sapphire (alumina), technetium at the aluminum position, net spin 2 μB at charge 0 and 1 μB at charge -1 by HISS (remark: such values missed their lab check) -> relaxation energy in charge state 0, from the equilibrium geometry of charge state -1 1.14 eV, electron–phonon coupling strength (Huang–Rhys factor) in charge state 0, from the geometry of charge state -1 13, effective harmonic phonon energy of the q = 0 potential energy curve in the 0/-1 configuration coordinate diagram 79 meV, relaxation energy in charge state -1, from the equilibrium geometry of charge state 0 1.13 eV, electron–phonon coupling strength (Huang–Rhys factor) in charge state -1, from the geometry of charge state 0 13, effective harmonic phonon energy of the q = -1 potential energy curve in the 0/-1 configuration coordinate diagram 77 meV
amorphous Ga2O3, Ga atom (bonded to 4 O at 1.85 to 1.87 Å), defect-free, quenched sample 8 by LAK on r²SCAN geometries (remark: such values missed their lab check; a learned potential made the glass) -> C_Q(⁷¹Ga) 12.7 MHz
3-atom Ni nanocluster on a bare rutile TiO₂(110) support, lowest form found, unreacted with the surface by r²SCAN+rVV10 (remark: this method missed its lab check; depends on the slab's thickness) -> island binding energy per atom with respect to well-separated adatoms (> 0 if bound) 0.48 eV, detachment energy of one atom to an isolated adatom 0.76 eV, E_form per atom (vs. bulk metal) 1.73 eV, mean adsorption energy per atom relative to free atoms (positive = exothermic) 3.12 eV
α-quartz germanium dioxide, palladium at the germanium position by r²SCAN with HSE06 band edges (remark: such peaks were too low in GaN) -> luminescence peak if a centre of charge -1 captures a hole radiatively 2.24 eV
a-In–Ga–Zn–O with cation ratio In:Ga:Zn = 2:1:3, Zn atom (bonded to 4 O; 3.95 Å from the defect) at interstitial H (charge -1; as H on metal; nearest metals Zn at 1.7 Å, Ga at 1.8 Å, In at 2.6 Å, Ga at 3.0 Å and Zn at 3.0 Å) by r2SCAN meta-GGA (remark: not checked against measurements; a learned potential made the glass; usually not the lowest form at this charge; without the cell's charged background, about 0.2 eV higher per unit of positive charge; with the core hole its sign may differ) -> initial-state Zn 1s core-level shift (CLS) from the mean Zn binding energy in the defect-free film -0.20 eV, initial-state ΔBE(Zn 1s) vs. the same atom without the defect -0.14 eV
aminated m-HfO₂(001) surface with bridging NH₂ and bridging OH coverages of 3.8 and 3.8 nm⁻², respectively, surface Hf atom (bonded to 5 O and N, and to F of the adsorbate; 1.1 Å below the adsorbate-free surface's top heavy atom) beside reacted XeF2 (split into Xe (with no bond to the surface) and 2 × F (on Hf)), coverage 0.95 per nm² by PBEsol ΔSCF on r²SCAN+rVV10 geometries (remark: its lab check passed, but had no case like this; the surface is metastable, as it has a lower form; other products may be lower; less sure for a transition metal in a compound) -> Hf 4f7/2 binding energy shift relative to the substrate peak -0.15 eV
Ar-doped Σ9 (221)[11̄0] symmetric tilt grain boundary in bcc Mo, one solute atom per 0.89 nm² by DFT (PBEsol) (remark: only its sign in r2SCAN was checked against measurements) -> solute-induced change in the work of separation per solute atom in the Rice-Wang model, solute staying where cleavage leaves it (negative = embrittling) -4.26 eV
W [Im-3m], randomly placed I atoms on W sites, 6.0 per 100 lattice sites by r²SCAN on PBEsol geometries -> density of states at the Fermi level 0.45 states/(eV atom)
amorphous Ga-Zn oxide (Ga:Zn = 2:1), Ga atom (bonded to 5 O; 3.86 Å from the defect) at interstitial H (charge -1; as H on metal; nearest metals Ga at 1.6 Å, Zn at 2.5 Å, Zn at 3.0 Å, Zn at 3.1 Å and Zn at 3.2 Å) by r2SCAN meta-GGA (remark: not checked against measurements; a learned potential made the glass; usually not the lowest form at this charge; without the cell's charged background, about 0.2 eV higher per unit of positive charge; with the core hole its sign may differ) -> initial-state Ga 1s core-level shift (CLS) from the mean Ga binding energy in the defect-free film 0.11 eV, initial-state ΔBE(Ga 1s) vs. the same atom without the defect -0.35 eV
bare Ru(0001), C atom (bonded to H, 2 C and Hf; one of 6 alike) of intact adsorbed HfCp2Me2, coverage 0.99 per nm² by PBEsol ΔSCF on r²SCAN+rVV10 geometries (remark: its lab check passed, but had no case like this; partly dissociated, with a bond stretched by over 18%) -> C 1s core-level binding energy (CLBE, Fermi-level reference, aligned to one measured peak) 284.55 eV
amorphous In-Zn mixed oxide with a molar In-to-Zn ratio of 1:1, In atom (with a share of the trapped electrons; neighbours O at 2.09, 2.38, 2.38, 2.39 and 2.48 Å; nearest metal Zn at 2.75 Å; 2.98 Å from the defect) at interstitial H (charge -1; as a hydroxyl; nearest metals Zn at 2.4 Å, Zn at 2.5 Å, Zn at 2.8 Å, Zn at 2.8 Å and Zn at 2.8 Å) by LAK on r²SCAN geometries (remark: such values missed their lab check, which had only other elements; a learned potential made the glass; it may ionize in a larger cell; metals trap two of the electrons, and in HSE06 such forms are almost never as stable as charge +1) -> C_Q(¹¹⁵In) -365 MHz, asymmetry parameter η of the electric field gradient tensor 0.04
MoF₅ + N₂H₄ → Mo(NH₂NH)F₄ + HF (gas-phase protonolysis) by PW6B95-D3(BJ)//ωB97X-D3(BJ) (remark: the same calculation in ωB97M-V missed its lab check on transition metals' reaction enthalpies) -> ΔHr(T = 298 K) -46.9 kJ/mol